* body-centered cubic metallic lithium, uniaxial strain ∥ [001]: +2.4%, transverse dimensions constant: WC product of resistivity and electron mean free path in the ab plane 9.799 10⁻¹⁶ Ω m², product of resistivity and electron mean free path along the c direction 9.806 10⁻¹⁶ Ω m²
* MgLaZnIn₂ in I4mm: PBEsol product of resistivity and electron mean free path in the ab plane 19.70 10⁻¹⁶ Ω m², product of resistivity and electron mean free path along the c direction 45.33 10⁻¹⁶ Ω m², Voigt-Reuss-Hill Poisson ratio ν_VRH 0.259, isotropic aggregate VP 3.932 km s⁻¹, vt (polycrystal) 2.242 km s⁻¹, θD^el 258.6 K
* Sc2CuAl3 in R-3m: PBEsol product of resistivity and electron mean free path in the ab plane 11.82 10⁻¹⁶ Ω m², product of resistivity and electron mean free path along the c direction 9.379 10⁻¹⁶ Ω m², Voigt-Reuss-Hill Poisson ratio ν_VRH 0.220, isotropic aggregate VP 7.019 km s⁻¹, vt (polycrystal) 4.206 km s⁻¹, θD^el 541.0 K
* BaGaSi in P6̄m2, at the lattice parameters of BaCuSi: SG4 product of resistivity and electron mean free path in the ab plane 15.37 10⁻¹⁶ Ω m², product of resistivity and electron mean free path along the c direction 44.40 10⁻¹⁶ Ω m²
* Heusler ScPd2Sn in Fm-3m, +1% uniaxial strain along [001]: r2SCAN product of resistivity and electron mean free path in the ab plane 14.27 10⁻¹⁶ Ω m², product of resistivity and electron mean free path along the c direction 13.84 10⁻¹⁶ Ω m², elastic strain energy 0.239 meV atom⁻¹, σ_uniaxial (tensile > 0) 0.434 GPa
* LiRu in P6̄m2: AM05 product of resistivity and electron mean free path in the ab plane 3.614 10⁻¹⁶ Ω m², product of resistivity and electron mean free path along the c direction 720.0 10⁻¹⁶ Ω m²
* HfTaC₂ in R3̄m: r2SCAN product of resistivity and electron mean free path in the ab plane 10.43 10⁻¹⁶ Ω m², product of resistivity and electron mean free path along the c direction 9.884 10⁻¹⁶ Ω m²
* WAl in P4/nmm: r2SCAN product of resistivity and electron mean free path in the ab plane 11.07 10⁻¹⁶ Ω m², product of resistivity and electron mean free path along the c direction 30.52 10⁻¹⁶ Ω m²
* TiVNi in I4mm, at the lattice parameters of TiNbNi: PBEsol product of resistivity and electron mean free path in the ab plane 11.51 10⁻¹⁶ Ω m², product of resistivity and electron mean free path along the c direction 13.24 10⁻¹⁶ Ω m²
* YAgAu2 in I4/mmm: r2SCAN product of resistivity and electron mean free path in the ab plane 10.22 10⁻¹⁶ Ω m², product of resistivity and electron mean free path along the c direction 10.19 10⁻¹⁶ Ω m²
* Au (gold) in Fm3̄m, (111)-plane biaxial strain: +3%: r2SCAN+rVV10 product of resistivity and electron mean free path in the ab plane 8.682 10⁻¹⁶ Ω m², product of resistivity and electron mean free path along the c direction 8.408 10⁻¹⁶ Ω m², average in-plane stress (tensile positive) 3.384 GPa
* MgScZr₂C in P4/mmm: PBEsol product of resistivity and electron mean free path in the ab plane 16.40 10⁻¹⁶ Ω m², product of resistivity and electron mean free path along the c direction 17.71 10⁻¹⁶ Ω m², Voigt-Reuss-Hill Poisson ratio ν_VRH 0.208, isotropic aggregate VP 6.912 km s⁻¹, vt (polycrystal) 4.195 km s⁻¹, θD^el 518.3 K
* Sc₂Y in P6/mmm: r2SCAN product of resistivity and electron mean free path in the ab plane 13.10 10⁻¹⁶ Ω m², product of resistivity and electron mean free path along the c direction 9.420 10⁻¹⁶ Ω m²
* ZrGa₂Al in I4̄m2: r2SCAN product of resistivity and electron mean free path in the ab plane 15.08 10⁻¹⁶ Ω m², product of resistivity and electron mean free path along the c direction 17.31 10⁻¹⁶ Ω m²
* Ti₂Au in I4/mmm: r2SCAN product of resistivity and electron mean free path in the ab plane 18.99 10⁻¹⁶ Ω m², product of resistivity and electron mean free path along the c direction 16.20 10⁻¹⁶ Ω m²
* Y₄AgZn in P4/mmm: PBEsol product of resistivity and electron mean free path in the ab plane 12.49 10⁻¹⁶ Ω m², product of resistivity and electron mean free path along the c direction 51.75 10⁻¹⁶ Ω m², Voigt-Reuss-Hill Poisson ratio ν_VRH 0.276, isotropic aggregate VP 4.040 km s⁻¹, vt (polycrystal) 2.248 km s⁻¹, θD^el 253.1 K